* Rh at the Σ9 (114)[1-10] symmetric tilt grain boundary in bcc Mo, one solute atom per 0.84 nm²: r²SCAN (remark: not checked against measurements) energy change on moving the solute from a substitutional site in bulk Mo to its most stable site on either fracture surface -1.50 eV